Simulation summary

PET-OMat-S (machine-learned potential) predicts that Cd3Hf5 (P4/mmm) has a bulk modulus of 84 GPa.

vdW-DF3-opt1 predicts that Mo5W2 (I4/mmm) has a volume of 15.6 Å³/atom.